DFT results

Q: What does DFT-r2SCAN give for B at a substitutional site adjacent to a single vacancy in diamond (C) (charge-state-specific ground-state geometry)?
A: The relaxation volume (charge +1, Fermi level at the valence band top) is 1.6 Å³, the relaxation volume (charge +1, Fermi level at the conduction band bottom) is 2.5 Å³, the slope of the formation energy with tensile biaxial strain in the (001) plane (charge +1, Fermi level at the valence band top) is -82 meV/%, the slope of the formation energy with tensile strain under uniaxial stress along [110] (charge +1, Fermi level at the valence band top, minimum over orientations) is -64 meV/% and the slope of the formation energy with tensile strain under uniaxial stress along [110] (charge +1, Fermi level at the valence band top, maximum over orientations) is -17 meV/%.

Q: What does DFT-r2SCAN give for Mo_Si antisite paired with an Si interstitial in Mo5Si3 in I4/mcm (most stable configuration found)?
A: The relaxation volume (128-site supercell) is 21.8 Å³.

Q: What does DFT-r2SCAN give for Hf substituting for In in ZnGaInO4 in P2/m (ordered cation sublattice, most stable configuration taken separately for each charge state) (remark: not checked against measurements)?
A: The relaxation volume (charge +1, Fermi level at the valence band top) is 0.6 Å³, the relaxation volume (charge +1, Fermi level at the conduction band bottom) is 3.7 Å³, the slope of the formation energy with tensile biaxial strain in the (001) plane (charge +1, Fermi level at the valence band top) is 58 meV/% and the slope of the formation energy with tensile strain under uniaxial stress along [100] (charge +1, Fermi level at the valence band top) is 2 meV/%.

Q: What does DFT-r2SCAN give for Fe substituting for Si in alpha-quartz SiO2 in P3_221 (charge-state-specific ground-state geometry) (remark: not checked against measurements)?
A: The relaxation volume (charge -1, Fermi level at the valence band top) is 13.4 Å³ and the relaxation volume (charge -1, Fermi level at the conduction band bottom) is -1.5 Å³.

Q: What does DFT-HSE06 give for Si on Ga's site in zinc-blende GaP in F-43m (in its lowest form at each charge) (remark: not checked against measurements)?
A: The relaxation volume (charge +1, Fermi level at the valence band top) is -3.2 Å³, the relaxation volume (charge +1, Fermi level at the conduction band bottom) is -6.4 Å³, the slope of the formation energy with tensile biaxial strain in the (001) plane (charge +1, Fermi level at the valence band top) is 20 meV/% and the slope of the formation energy with tensile strain under uniaxial stress along [110] (charge +1, Fermi level at the valence band top) is 10 meV/%.

Task: estimate the DD-r2SCAN result for Ni substituting for Al in alpha-Al2O3 (charge-state-specific ground-state geometry) (remark: not checked against measurements).
Answer: relaxation volume (charge +1, Fermi level at the valence band top) -0.6 Å³, relaxation volume (charge +1, Fermi level at the conduction band bottom) 7.5 Å³, slope of the formation energy with tensile biaxial strain in the (001) plane (charge +1, Fermi level at the valence band top) 99 meV/% and slope of the formation energy with tensile strain under uniaxial stress along [100] (charge +1, Fermi level at the valence band top) 35 meV/%

Q: What does DFT-r2SCAN give for the bound O–vacancy pair, with the vacancy on the N site, in Ti2N in P4_2/mnm (nearest neighbors of O: 6 Ti) (remark: rough, from a coarse k-mesh)?
A: The relaxation volume is -0.4 Å³.

Task: estimate the DD-r2SCAN result for C on Ge's site in diamond-cubic Ge in Fd-3m (in its lowest form at each charge).
Answer: relaxation volume (charge 0) -26.9 Å³, slope of the formation energy with tensile biaxial strain in the (001) plane (charge 0) 162 meV/% and slope of the formation energy with tensile strain under uniaxial stress along [110] (charge 0) 79 meV/%